formula; space group; system; functional; result; experiment
bcc Fe; Im-3m; (001) surface, 9.9 Å film; PBEsol; "density of states within about 0.2 eV of the Fermi level 1.175 states/eV per atom; spin polarisation near the Fermi level -18.89 %; largest spin moment on one atom 2.957 μB"; -
bcc Mo(001) surface; -; 7.8 Å thick layer; RPBE; theoretical band gap 0.00 eV; bulk Mo (Im-3m): band gap 0 eV (a metal, no gap)